Computed values

solid Ti(C5H4tBu)2Cl2, molecular crystal, space group P212121, 4 formula units per primitive cell by rev-vdW-DF2 => density 1.382 g/cm³, shortest lattice constant 10.337 Å, middle lattice constant 12.907 Å, longest lattice constant 13.007 Å, lowest optical phonon wavenumber at Γ 22 cm-1
oxidation of the Ge–Ge bond in the Ge model cluster Ge(GeH<sub>3</sub>)<sub>2</sub>(OH)-GeH<sub>3</sub> by aqueous H<sub>2</sub>O<sub>2</sub>, etchant conc. 1 M, single-step oxidation, 3 added explicit H₂O by ωB97M-V/SMD//B3LYP-D4 (remark: this method missed its lab check) => Gibbs energy of the transition state relative to the separated reactants (2 Ge-O bonds form, Ge-Ge breaks and O-O breaks, 25 °C) 151.2 kJ/mol
gaseous GeMe3(OSiH3), name: trimethyl(siloxy)germane by binary-encounter-Bethe (BEB) theory on G0W0 levels//ωB97X-D3(BJ) (remark: not checked against measurements) => electron energy at the peak of the ionization cross section 70 eV
monoclinic HfO<sub>2</sub>(-111) hydroxylated to 2.3 bridged and 2.3 terminal OH groups/nm², surface Hf atom (bonded to 6 O, and to Cl of the adsorbate; 1.9 Å below the adsorbate-free surface's top heavy atom; one of 3 alike) beside reacted GeCl4 (split into Cl3Ge (on Hf and O) and Cl (on Hf)), adsorption density 0.76 nm⁻² by r2SCAN ΔSCF on r2SCAN+rVV10 geometries (remark: its lab check passed, but had no case like this; its calibration, in a metal, may not carry over; other products may be lower; less sure for a transition metal in a compound) => core-level Hf 4f7/2 binding energy (from the vacuum level of the adsorbate-free surface, calibrated to one measured line) 21.42 eV
excess boron atom in a-Ti<sub>35</sub>Al<sub>15</sub>N<sub>50</sub>, in one cell, at the most stable site, with nearby atoms N 1.44, N 1.46, N 1.53, Ti 2.39, Al 2.41 Å away by r²SCAN (remark: a most stable site has a host atom moved to another place, and a lower one may have been missed; a learned potential made the glass) => Bader charge of B 2.19 e, rough partial volume of B -5.2 Å³, largest displacement of a host atom (one of Al) 3.58 Å
tetragonal HfSiO<sub>4</sub> (hafnium silicate) [I4<sub>1</sub>/amd, tetragonal], cobalt-for-hafnium substitution, charge -1, spin 2, about C2v symmetry, nucleus: Si with 4 O at 1.61 to 1.62 Å, 2.79 Å from the atom with the most spin by PBEsol on HSE06 geometries => net spin on the atom (in its Voronoi cell) 0.003 electrons
Ti–ring bond cleavage in Ti(cyclo[CCHCHCHCHCH])(C<sub>6</sub>H<sub>6</sub>)* yielding Ti(C<sub>6</sub>H<sub>6</sub>)* and cyclo[CCHCHCHCHCH]* on an Si/Ti-terminated Ti<sub>5</sub>Si<sub>3</sub>(0001) slab by optB88-vdW//rev-vdW-DF2 (remark: the same calculation in rev-vdW-DF2 missed its lab check; the program warned about an electronic state; a much lower path may exist) => activation barrier from the adsorbed reactant 1.33 eV
otherwise clean InAs(110), reaction H2(g) + Cl* → H* + HCl(g) (exchange with a surface group; the molecule's H atom bonds to the surface group's Cl atom, and the rest of the molecule stays on the surface) at a surface In atom, a neighbouring As bears H, 1.57 nm² cell by transition-state theory on r2SCAN+rVV10 (remark: not checked against measurements; a lower path may exist) => log10 of the rate of crossing the barrier in s⁻¹ (from the gas at 1 Torr, per free site, 400 °C) -7.9, log10 of the rate of crossing the barrier in s⁻¹ (from the gas at 1 Torr, per free site, 550 °C) -5.7, log10 of the rate of crossing the barrier in s⁻¹ (from the gas at 1 Torr, per free site, 700 °C) -4.2